DFT results

We ran DFT-LDA on Ni3Te4 in R-3m and found that its electronic DOS in a window of about ±0.2 eV centered on the Fermi energy is 0.685 states/eV per atom. When cubic Ta6IrRh in Pm-3 is calculated with DFT (PBEsol), the electronic DOS in a window of about ±0.2 eV centered on the Fermi energy is 0.458 states/eV per atom, the arithmetic mean of the Voigt and Reuss shear moduli is 124.2 GPa, the Young's modulus (Voigt–Reuss–Hill average) is 320.2 GPa, the c11 is 504.9 GPa, the c12 is 125.8 GPa and the c44 is 93.05 GPa. When Ag3Cd in Pm-3m (on the lattice of Ag3In) is calculated with optPBE-vdW, the electronic DOS in a window of about ±0.2 eV centered on the Fermi energy is 0.294 states/eV per atom, the arithmetic mean of the Voigt and Reuss shear moduli is 20.82 GPa, the Young's modulus (Voigt–Reuss–Hill average) is 56.71 GPa, the c11 is 83.39 GPa, the c12 is 60.96 GPa and the c44 is 31.47 GPa. When TiSb in P213 is calculated with TM, the electronic DOS in a window of about ±0.2 eV centered on the Fermi energy is 0.515 states/eV per atom. When Pt4CuAl3 in P2/m is calculated with DFT (PBEsol), the electronic DOS in a window of about ±0.2 eV centered on the Fermi energy is 0.314 states/eV per atom, the arithmetic mean of the Voigt and Reuss shear moduli is 70.59 GPa, the Young's modulus (Voigt–Reuss–Hill average) is 190.2 GPa, the Poisson's ratio (Hill) is 0.348, the speed of sound (longitudinal, polycrystalline) is 4.693 km s⁻¹ and the polycrystalline transverse sound velocity is 2.268 km s⁻¹. When YRh2Al2 in I4/mmm (on the lattice of YCo2Al2) is calculated with vdW-DF-cx, the electronic DOS in a window of about ±0.2 eV centered on the Fermi energy is 0.524 states/eV per atom. We ran HSE06 hybrid DFT on tetragonal MnAgIn2Te4 in I-42m (under biaxial strain of +1.5% in the (001) plane) and found that its electronic DOS in a window of about ±0.2 eV centered on the Fermi energy is 0.298 states/eV per atom, its near-E_F spin polarization is -58.28 % and its largest single-site spin moment (m_max) is 4.414 μB. When orthorhombic Mn2C in Pnnm ([010] axis strained uniaxially by -0.8%) is calculated with DFT (PBEsol), the electronic DOS in a window of about ±0.2 eV centered on the Fermi energy is 1.209 states/eV per atom, the near-E_F spin polarization is 39.09 %, the largest single-site spin moment (m_max) is 1.483 μB, the MCA energy (positive for easy-axis anisotropy) is -0.101 meV per atom, the MCA energy density (+ easy axis, − easy plane) is -1.738 MJ/m³ and the local orbital moment on the most magnetic species is 0.007 μB. When orthorhombic Ir2C in Pnnm (at the lattice parameters of Co2C) is calculated with DFT-LDA, the electronic DOS in a window of about ±0.2 eV centered on the Fermi energy is 0.302 states/eV per atom. When rhombohedral Zr2Hf2C3N in R-3m (at the lattice parameters of Zr2Ti2C3N) is calculated with HSE06 hybrid DFT, the electronic DOS in a window of about ±0.2 eV centered on the Fermi energy is 0.119 states/eV per atom. When tetragonal Y2W in I4/mmm (at 2 GPa) is calculated with AM05, the electronic DOS in a window of about ±0.2 eV centered on the Fermi energy is 1.402 states/eV per atom and the mean Fermi velocity ⟨v_F⟩ is 3.476 10⁵ m/s. When orthorhombic La3S4 in Cmmm is calculated with HSE06 hybrid DFT, the electronic DOS in a window of about ±0.2 eV centered on the Fermi energy is 0.242 states/eV per atom. We ran DFT (PBEsol) on tetragonal Ir3Pt in I4/mmm and found that its electronic DOS in a window of about ±0.2 eV centered on the Fermi energy is 1.174 states/eV per atom. We ran DFT-LDA on tetragonal Mn2CoGe in P4/mmm (under biaxial strain of -1.5% in the (001) plane) and found that its electronic DOS in a window of about ±0.2 eV centered on the Fermi energy is 0.878 states/eV per atom, its mean Fermi velocity ⟨v_F⟩ is 2.206 10⁵ m/s, its near-E_F spin polarization is -18.70 % and its largest single-site spin moment (m_max) is 2.434 μB. We ran HSE06 hybrid DFT on monoclinic CoCu6 in C2/m and found that its electronic DOS in a window of about ±0.2 eV centered on the Fermi energy is 0.246 states/eV per atom, its near-E_F spin polarization is -12.18 % and its largest single-site spin moment (m_max) is 2.160 μB. When tetragonal Mo2N in P4_2/mnm (at the lattice parameters of V2N) is calculated with N12-SX, the electronic DOS in a window of about ±0.2 eV centered on the Fermi energy is 0.347 states/eV per atom.